First-principles data

Within PBE+D3(BJ), BAlPBi (R3m) (under 4 GPa) is found to have a DOS within ~0.2 eV of EF of 0.310 states/eV per atom and a Fermi-surface average of vF of 9.464 10⁵ m/s.